Simulation summary

| Formula | Space group | Theory | d_min (non-H atoms only) [angstrom] |
|---|---|---|---|
| GeSiSn | C2/m | DFT-PBEsol | 2.407 |
| ordered Ge0.4Si0.6 | C2/m | DFT-PBEsol | 2.345 |